non-crystalline InGaZnO₄, O atom (bonded to 2 In and 2 Zn; 3.44 Å from the defect) at an O vacancy (charge 0; the missing O was bonded to 2 Ga and 1 Zn; nearest metals Ga at 2.3 Å, Zn at 2.7 Å, Ga at 3.1 Å, Ga at 3.2 Å and Zn at 3.5 Å) by r2SCAN (remark: not checked against measurements; a learned potential made the glass; includes a lasting rearrangement of the glass; with the core hole its sign may differ) -> initial-state O 1s binding energy relative to the average for oxygen in the defect-free film -0.46 eV, initial-state ΔBE(O 1s) vs. the same atom without the defect 0.05 eV
In-Ga-Zn oxide (amorphous, 2:1:1 metal atomic ratio), O atom (bonded to 2 In and 1 Ga; 3.41 Å from the defect) at interstitial H (charge +1; as a hydroxyl; nearest metals Zn at 2.3 Å, In at 2.6 Å, In at 2.7 Å, In at 2.9 Å and In at 2.9 Å) by r2SCAN (remark: not checked against measurements; a learned potential made the glass; without the cell's charged background, about 0.2 eV higher per unit of positive charge; with the core hole its sign may differ) -> initial-state O 1s binding energy relative to the average for oxygen in the defect-free film 0.06 eV, initial-state ΔBE(O 1s) vs. the same atom without the defect 0.24 eV
In-Ga-Zn oxide (amorphous, 1:2:1 metal atomic ratio), O atom (bonded to 2 Ga and 1 Zn; 2.89 Å from the defect) at interstitial H (charge +1; as a hydroxyl; nearest metals Ga at 2.4 Å, Ga at 2.4 Å, Zn at 2.4 Å, Ga at 2.7 Å and Zn at 2.8 Å) by r2SCAN (remark: not checked against measurements; a learned potential made the glass; without the cell's charged background, about 0.2 eV higher per unit of positive charge; with the core hole its sign may differ) -> initial-state O 1s binding energy relative to the average for oxygen in the defect-free film 0.14 eV, initial-state ΔBE(O 1s) vs. the same atom without the defect 0.07 eV
In-Ga-Zn oxide (amorphous, 2:2:1 metal atomic ratio), O atom (bonded to 2 In, 1 Ga and 1 Zn; 3.96 Å from the defect) at interstitial H (charge +1; as a hydroxyl; nearest metals Ga at 2.3 Å, Zn at 2.6 Å, Ga at 2.9 Å, In at 3.1 Å and Ga at 3.2 Å) by r2SCAN (remark: not checked against measurements; a learned potential made the glass; includes a lasting rearrangement of the glass; without the cell's charged background, about 0.2 eV higher per unit of positive charge; with the core hole its sign may differ) -> initial-state O 1s binding energy relative to the average for oxygen in the defect-free film 0.15 eV, initial-state ΔBE(O 1s) vs. the same atom without the defect 0.07 eV